{"compound": "Cd4HgS5", "space_group": "I-4m2", "method": "PBEsol", "enthalpy of formation [eV per atom]": -0.55}
{"compound": "FeRh2Hf", "space_group": "P4/mmm", "method": "SCAN", "remark": "not the ground state; doubtful: it includes the strain energy of another functional's geometry", "enthalpy of formation [eV per atom]": -0.69}